The iron interstitial in monoclinic ZrO₂ (charge +3, 3 unpaired electrons, no free-carrier scattering, 1e20 defects/cm³, averaged over directions) was studied in PBEsol (partly with r2SCAN force constants) + T-matrix and Boltzmann transport (remark: the same calculation in r2SCAN missed its lab check on dopants that give free carriers; the defect's scattering is probably a little low; leaves out scattering by the defect's spin or reorientation; the host's anharmonic force constants fit less well than usual), where its lattice thermal conductivity κL at 300 K with the defect modeled as a massless force-constant perturbation equals 8.90 W m-1 K-1.

The band of the rock of NH2 bonded to Si (mixed with the Si-N stretch of NH2 bonded to Si; the higher in wavenumber of 2 such; 4 modes per cell) at the reacting site after the step N-H* + MoF6 → N-MoF5* + HF on β-Si₃N₄(0001) with NH₂ and NH coverages of 6.0 and 6.0 nm⁻² (1.5 nm² cell) was studied in rev-vdW-DF2 (remark: not checked against measurements; other bonds also changed, which the equation doesn't show; the product may have lower forms), where its IIR per cell (E ⊥ surface) equals 23 km/mol.

Within RPBE on rescaled r2SCAN geometries, P trapped at a vacancy of Co in CoSi2 (Fm-3m) (P next to 8 Si, including the vacancy's formation, P taken from PH3 with release of H2, removed Co referred to the pure element) (remark: not checked against measurements) is found to have a solution energy without ZPE correction of 1.71 eV and a dissolution energy with r2SCAN zero-point correction of 1.53 eV.

Within r2SCAN+rVV10, the reaction O-SiH2Me* + NH3 → O-SiHMe(NH2)* + H2 (co-reactant's ligand exchange; following O-H* + SiH3Me → O-SiH2Me* + H2; the grafted Si is bonded to one O of the surface) on α-cristobalite SiO2(101) with 4.9 single silanols per nm² (1.63 nm² cell) is found to have a calculated band gap of the thin slab before the reaction step (surface states included) of 6.45 eV, a calculated thin-slab Eg at the TS including surface states of 5.02 eV and a calculated gap between the highest occupied and lowest unoccupied levels of the reacted thin slab (surface states included, any gaseous product removed) of 5.99 eV.

Within HSE06 on r2SCAN geometries, an O atom (bonded to 3 Zn at 1.86 to 1.87 Å) in amorphous gallium-zinc oxide (1:2 Ga:Zn) (defect-free, quenched sample 3) (remark: such values missed their lab check; a learned potential made the glass) is found to have a ¹⁷O NMR quadrupolar coupling parameter C_Q of 4.11 MHz.

Zr on Y's site in cubic Y2O3 (Ia-3) (on the Y site with 6 O neighbours at a mean 2.28 Å, net spin 1 μB at charge 0 and 0 μB at charge -1, in a metastable form at charge 0) was studied in DD-r2SCAN (remark: the host also self-traps holes; such values missed their lab check), where its vertical optical emission energy, defect to valence band, charge -1 before capture equals 4.88 eV.

An O atom (bonded to 2 In, 1 Ga and 1 Zn at 1.87 to 2.25 Å) in amorphous In-Ga-Zn-O (In:Ga:Zn = 2:1:3) (defect-free, quenched sample 5) was studied in r²SCAN (remark: such values missed their lab check; a learned potential made the glass), where its ¹⁷O NMR quadrupolar coupling parameter C_Q equals 3.15 MHz and its EFG tensor asymmetry equals 0.58.

The reaction Al(Me2amd)* + F* + H(Me2amd)(g) → Al(Me2amd)2* + HF(g) (Me2amd = N,N'-dimethylacetamidinate) at a top Al atom (originally bonded to 6 F) on α-AlF3(01-12) at its sixfold site (1.92 nm² cell) was studied in RPBE//r2SCAN+rVV10 (remark: not checked against measurements; a state may be metastable), where its reaction energy ΔE for taking up the ligand equals 3.02 eV.

An O atom (bonded to 2 In and 2 Zn at 1.96 to 2.23 Å) in amorphous indium-zinc oxide (1:1 In:Zn) (defect-free, quenched sample 7) was studied in HSE06 on r2SCAN geometries (remark: such values missed their lab check; a learned potential made the glass), where its ¹⁷O NMR quadrupolar coupling parameter C_Q equals 5.02 MHz.

The W-H pair (W on Ru's site and interstitial H) in Ru (P6₃/mmc, hexagonal) (96-site supercell, 3.57 Å apart, sharing 2 host neighbours, H beside 6 Ru) was studied in PBEsol on rescaled r2SCAN geometries (remark: not checked against measurements), where its binding energy (positive for attraction) equals 0.018 eV.

the gas-phase reaction Si(CH3)2(N(CH3)2)2 + SiCl(OSiH3)3 → SiCl(CH3)2(N(CH3)2) + Si(OSiH3)3(N(CH3)2) (second reactant: a molecular model of a chloride; surface modeled: silica) was studied in transition-state theory with Eckart tunneling on r2SCAN-D4//ωB97X-D3(BJ) (remark: not checked against measurements; part of the path wasn't followed, so the barrier may be higher), where its log₁₀[k∞(100 °C)/(cm³ molec⁻¹ s⁻¹)] equals -31.7, its log₁₀[k∞(200 °C)/(cm³ molec⁻¹ s⁻¹)] equals -28.8, its log₁₀[k∞(300 °C)/(cm³ molec⁻¹ s⁻¹)] equals -26.8 and its log₁₀[k∞(400 °C)/(cm³ molec⁻¹ s⁻¹)] equals -25.4.

A complex of indium incorporated on the tin sublattice and aluminum incorporated on the tin sublattice in rutile SnO₂ (charge -1, spin 1/2, about Cs symmetry, nucleus: Sn with 6 O at 2.01 to 2.18 Å, 2.18 Å from the atom with the most spin) was studied in HSE06 (remark: the isotropic part lacks core polarization), where its a_iso(¹¹⁹Sn) equals 130 MHz and its ¹¹⁹Sn dipolar hyperfine coupling T (A∥ = a_iso + 2T) equals 6.99 MHz.

Within HSE06 on r2SCAN geometries, a Ga atom (with a share of the trapped electrons; neighbours O at 1.85, 1.86 and 1.90 Å; nearest metal Ga at 2.39 Å; 3.2 Å from the defect) at interstitial H (charge -1; as a hydroxyl; nearest metals Ga at 2.5 Å, Ga at 2.5 Å, Ga at 2.5 Å, Zn at 2.6 Å and Ga at 3.2 Å) in amorphous gallium-zinc oxide (5:1 Ga:Zn) (remark: such values missed their lab check; a learned potential made the glass; metals trap two of the electrons) is found to have a ⁷¹Ga NMR quadrupolar coupling parameter C_Q of -23.1 MHz and an EFG tensor asymmetry of 0.70.

the reaction H2* → 2 H* on Al-terminated γ-TiAl(110) precovered with 11.0 Cl per nm² (1.37 nm² cell) was studied in harmonic transition-state theory on r2SCAN+rVV10//rev-vdW-DF2 (remark: the same calculation in rev-vdW-DF2 missed its lab check on clean surfaces' barriers; the layer has a lower arrangement that the search missed; the barrier may be too high, as the path starts above the reactants' lowest state; the surface itself rearranges; counts from the reactant's rearranged layer; the top may be too high, as its layer is in a higher form than the reactant's; may include a further rebuilding of the surface; the layer is metastable; the saddle is mainly another motion than the bond's breaking; the slab's lower magnetic state isn't used), where its base-10 logarithm of the reaction probability per incident gas molecule at 300 °C, if not blocked by the layer equals -15.5.

Within r²SCAN, a complex of titanium incorporated on the silicon sublattice and a carbon-on-silicon antisite defect in 4H-SiC (P6₃mc, hexagonal) (4H polytype, charge -1, C1 symmetry, local vibrational mode: the 4th highest of 5, mostly of atoms other than the defect's C, in a phonon gap) is found to have an E_kin(atom)/E_kin(mode) for one C at 1.70 Å from the defect C of 0.03.

Within HSE06 on r2SCAN+rVV10 geometries, polar orthorhombic (Pca21) HfO2 with In on 6.25% of the cation sites and compensating vacancies on 1.56% of the O sites (clamped to the polar phase's (001) plane at -2% biaxial strain, in its own lowest orientation, one quasi-random Hf30In2O63 cell) (remark: not checked against measurements) is found to have a highest occupied state relative to that of the polar Pca2_1 film (anion alignment) of -0.09 eV and an E_CBM − E_CBM(polar Pca21 film), aligned at the anions of -0.05 eV.

Within DD-PBE0 on HSE06 geometries, platinum incorporated on the aluminum sublattice in 2H-AlN (charge -1, spin 1, about Cs symmetry, nucleus: Al with 4 N at 1.85 to 1.90 Å, 3.1 Å from the atom with the most spin, mean of 2 alike) is found to have a ²⁷Al quadrupolar coupling constant of -4.75 MHz and a N↑ − N↓ in the atom's Voronoi cell of 0.013 electrons.

Within r2SCAN+rVV10//rev-vdW-DF2, the reaction SiH4* → SiH3* + H* on Rh(111) precovered with 11.9 F per nm² (1.01 nm² cell) (remark: the same calculation in rev-vdW-DF2 missed its lab check on clean surfaces' barriers; the slab's lower magnetic state isn't used; the top lies below the separated reactants or products) is found to have a saddle-point energy with respect to the gaseous reactant of -0.68 eV.

4H-SiC (P63mc) with Pb on 2.78% of the C sites (1.3×10²¹ cm⁻³) (periodic array of neutral dopants, site beside 4 Si (hexagonal), at the undoped r2SCAN lattice, site symmetry 3m, no spin-orbit coupling) was studied in LAK on r2SCAN geometries (remark: not checked against measurements; another form is close in energy, and other methods may prefer it; other states lie between the host-like edges), where its energy separation of filled and empty bands in the doped crystal at the calculated k-points equals 1.205 eV.

The etch step (*Si)2(*SiH)Si• + HCl(g) → (*Si)2(*SiH)SiCl + H(g) (the dangling bond taking Cl from HCl) on H-terminated Si(100)-(2×1) (one H per dimer atom) (1.18 nm² cell) was studied in HSE06-D3(BJ)//r2SCAN+rVV10 with a CCSD(T) cluster correction (remark: this method missed its lab check on barriers; semilocal DFT tends to lower or remove radicals' barriers), where its forward barrier from the adsorbed state equals 1.03 eV, its energy of the transition state with respect to the infinitely separated reactants equals 0.87 eV, its Ea,rev (from adsorbed products) equals 0.54 eV and its effective activation energy Ea,eff (largest rise from any state to any subsequent state, desorption included) equals 1.03 eV.

Within PBEsol on HSE06 geometries, Li on Zn's site next to Li on Zn's site in InGaZnO4 (P2/m) (Ga and Zn ordered in rows, charge -1, spin 1/2, about Cs symmetry, nucleus: In with 6 O at 2.14 to 2.26 Å, 3.06 Å from the atom with the most spin) (remark: the isotropic part lacks core polarization) is found to have a Fermi contact hyperfine parameter a of ¹¹⁵In of -9.97 MHz and an axial component of the ¹¹⁵In hyperfine tensor, (A∥ − a_iso)/2 of -0.15 MHz.

Within r2SCAN ΔSCF on HSE06 geometries, an O atom (bonded to 1 Ga at 1.93 Å, 1 Zn at 2.07 Å and 2 In at 2.14 to 2.31 Å; 3.2 Å from the defect's centre; 3.2 Å into the amorphous InGaZnO4 from the interface) at an O vacancy with added Cl (charge +1; 6.4 Å into the amorphous InGaZnO4 from the interface) in a stack of SiO₂ on InGaZnO₄ (both amorphous, model 2) (remark: atoms' shifts narrowly missed their lab check; one small model of the interface; includes a wider rearrangement of the stack) is found to have an O 1s chemical shift from the average binding energy in the bulk-like region of the amorphous InGaZnO₄ in the absence of the defect of 1.00 eV.

the gas-phase reaction TiCpI3 → TiCpI2 + I was studied in a collision-limit estimate on ωB97M(2)//PBE0-D3(BJ) (remark: not checked against measurements), where its log₁₀ of the upper-bound high-pressure-limit rate coefficient in s⁻¹ at 200 °C equals -9.1, its log₁₀ of the upper-bound high-pressure-limit rate coefficient in s⁻¹ at 300 °C equals -4.5 and its log₁₀ of the upper-bound high-pressure-limit rate coefficient in s⁻¹ at 400 °C equals -1.3.

one Mo atom filling a single Ru vacancy in the uppermost plane of the Al/Ru-terminated RuAl (110) facet was studied in rev-vdW-DF2, where its h_Mo above the clean-surface top atomic plane equals -0.29 Å, its Δr(Mo) relative to the lattice site equals 0.27 Å, its r(Mo–nearest Ru) equals 2.51 Å, its r(Mo–nearest Al) equals 2.61 Å, its Mo Bader charge equals -0.06 e and its largest atomic displacement in the host lattice equals 0.29 Å.